DFT results

PBEsol predicts that Ni₅Ta (space group F-43m, #216) (-1.2% strain applied along the [111] axis) has a density of states within about 0.2 eV of the Fermi energy of 0.735 states/eV per atom, a strain energy per atom of 1.714 meV atom⁻¹ and a σ (uniaxial, tension positive) of -4.052 GPa. LDA predicts that Ba₄TeSI₂ (space group P2/m, #10) has a density of states within about 0.2 eV of the Fermi energy of 0.508 states/eV per atom. HISS predicts that Sc2ZnAl3 (space group R-3m) has a density of states within about 0.2 eV of the Fermi energy of 0.510 states/eV per atom. HSE12s gives A15-type V₃Ge a density of states within about 0.2 eV of the Fermi energy of 0.948 states/eV per atom. SCAN+rVV10 gives Al₂AgPtTi₂ (space group P-6m2, #187) a density of states within about 0.2 eV of the Fermi energy of 0.773 states/eV per atom. LDA gives Cu3GaS4 (space group I-42m) a density of states within about 0.2 eV of the Fermi energy of 0.604 states/eV per atom. WC predicts that In₂YS₃ (space group P-3m1, #164) (same cell size and shape as YSc₂S₃) has a density of states within about 0.2 eV of the Fermi energy of 0.518 states/eV per atom. optB86b-vdW predicts that GaCo₂Fe (space group Fm-3m, #225) ((001) in-plane biaxial strain of +0.8%) has a density of states within about 0.2 eV of the Fermi energy of 0.294 states/eV per atom, a mean Fermi velocity ⟨vF⟩ of 5.784 10⁵ m/s, a near-EF spin polarization of 49.50 %, a highest spin magnetic moment among all atomic sites of 2.731 μB, a strain energy per atom of 1.014 meV atom⁻¹ and a half-trace of the in-plane stress tensor (compression negative) of 1.812 GPa. r²SCAN gives La₃Sb₂Te (space group P-3m1, #164) (same cell size and shape as Y₃Sb₂Te) a density of states within about 0.2 eV of the Fermi energy of 0.310 states/eV per atom, a direction-averaged Drude plasma frequency of 3.853 eV, a ħω_p,ab of 3.856 eV, a Drude plasma frequency for light polarized along c of 3.847 eV, a direction-averaged ρλ of 24.70 10⁻¹⁶ Ω m² and a product of resistivity and electron mean free path in the ab plane of 24.70 10⁻¹⁶ Ω m². vdW-DF3-opt2 predicts that InZn₂Sr (space group F-43m, #216) (same cell size and shape as SrMg₂In) has a density of states within about 0.2 eV of the Fermi energy of 0.547 states/eV per atom. PBEsol+SOC predicts that TiMoPt6 (space group P4/mmm) has a density of states within about 0.2 eV of the Fermi energy of 0.963 states/eV per atom, a highest spin magnetic moment among all atomic sites of 1.013 μB and a largest absolute orbital contribution to an atom's magnetic moment of 0.034 μB. HSE06 gives Co2HfSi2 (space group I4/mmm) (+1.5% biaxial strain in the (100) plane, other dimensions held) a density of states within about 0.2 eV of the Fermi energy of 0.293 states/eV per atom, a strain energy per atom of 8.606 meV atom⁻¹ and a half-trace of the in-plane stress tensor (compression negative) of 6.922 GPa. TM predicts that ZrS (space group P4/nmm) has a density of states within about 0.2 eV of the Fermi energy of 0.675 states/eV per atom. HISS gives SnNi₂Zr (space group Fm-3m, #225) a density of states within about 0.2 eV of the Fermi energy of 0.325 states/eV per atom and a mean Fermi velocity ⟨vF⟩ of 5.610 10⁵ m/s. LDA predicts that W3Mn (space group Cmmm) has a density of states within about 0.2 eV of the Fermi energy of 0.731 states/eV per atom, a mean Fermi velocity ⟨vF⟩ of 4.443 10⁵ m/s, a near-EF spin polarization of 34.30 % and a highest spin magnetic moment among all atomic sites of 1.687 μB. PBEsol predicts that MnV₂ (space group I4/mmm, #139) has a density of states within about 0.2 eV of the Fermi energy of 0.479 states/eV per atom and a mean Fermi velocity ⟨vF⟩ of 5.267 10⁵ m/s. SOGGA predicts that MoZrGe₂Si₂ (space group C2/m, #12) has a density of states within about 0.2 eV of the Fermi energy of 0.314 states/eV per atom. PBEsol gives ordered SrRu₂SiAs₀.₅P₀.₅ (space group Amm2, #38) (-3% strain along the [010] axis, no transverse cell relaxation) a density of states within about 0.2 eV of the Fermi energy of 0.478 states/eV per atom, a strain energy per atom of 14.65 meV atom⁻¹ and a σ (uniaxial, tension positive) of -9.047 GPa. HSE06 gives In3AlPSb3 (space group P3m1) a density of states within about 0.2 eV of the Fermi energy of 0.028 states/eV per atom. r²SCAN predicts that MgCuZnCdSe4 (space group I-4) (at 6 GPa) has a density of states within about 0.2 eV of the Fermi energy of 0.597 states/eV per atom. PBEsol predicts that TaNb₂VC₄ (space group Pmm2, #25) has a density of states within about 0.2 eV of the Fermi energy of 0.421 states/eV per atom, an arithmetic mean of the Voigt and Reuss shear moduli of 211.5 GPa, a modulus of elasticity (Hill average) of 520.6 GPa, a VRH Poisson's ratio of 0.231, a polycrystalline longitudinal elastic wave velocity vl of 8.103 km s⁻¹ and a vt (polycrystal) of 4.794 km s⁻¹. PBEsol gives Ga3B2NAs4 (space group R3m) (on the lattice of Ga3B2NP4) a density of states within about 0.2 eV of the Fermi energy of 0.117 states/eV per atom. rev-vdW-DF2 gives Hf2TaNbN4 (space group P3m1) a density of states within about 0.2 eV of the Fermi energy of 0.283 states/eV per atom. PBEsol gives Sn₂Ag₂Ba (space group I4/mmm, #139) ((100) in-plane biaxial strain of -1.5%) a density of states within about 0.2 eV of the Fermi energy of 0.364 states/eV per atom, a strain energy per atom of 4.537 meV atom⁻¹ and a half-trace of the in-plane stress tensor (compression negative) of -1.892 GPa.